First-principles data

[HSE06] (001)-oriented In2Nb3F9 surface [C2/m], 2 In termination above 5 F, from the bulk band edges: conduction band minimum below the vacuum level = 2.37 eV
[r²SCAN+rVV10] KGaBr4 [R3c], (11-20) surface, ending in half a plane of Br over half a plane of Br and K, from the bulk band edges: conduction band minimum below the vacuum level = 3.24 eV